the reaction cyclo[CCHCHCHCHCH]* + O* → cyclo[CCCHCHCHCH]* + OH* on Rh(111) by rev-vdW-DF2 => transition-state C–H bond length for the bond being broken 1.58 Å, H-O bond length in the transition state (forming bond) 1.09 Å, rigid-slab imaginary frequency at the first-order saddle point, given as a positive number 394 cm^-1, net adsorbate charge at the transition state from Bader analysis -0.84 e, ΔE_ZPE‡ for the forward reaction -0.14 eV
elementary step cyclo[C(CHCH₃)CCHCHCH]* + O* -> cyclo[C(CHCH₂)CCHCHCH]* + OH* on the Ru(10-15) surface by rev-vdW-DF2 => transition-state C–H bond length for the bond being broken 1.41 Å, H-O bond length in the transition state (forming bond) 1.32 Å, rigid-slab imaginary frequency at the first-order saddle point, given as a positive number 1444 cm^-1, net adsorbate charge at the transition state from Bader analysis -1.51 e, ΔE_ZPE‡ for the forward reaction -0.12 eV
reaction MoHCp(CO)3* → MoH(cyclo[CCHCHCHCH])(CO)3* + H* on Mo(110) by rev-vdW-DF2 (remark: a much lower path may exist; it probably has a faster way to split) => transition-state C–H bond length for the bond being broken 1.54 Å, rigid-slab imaginary frequency at the first-order saddle point, given as a positive number 1081 cm^-1, net adsorbate charge at the transition state from Bader analysis -2.98 e, ΔE_ZPE‡ for the forward reaction -0.26 eV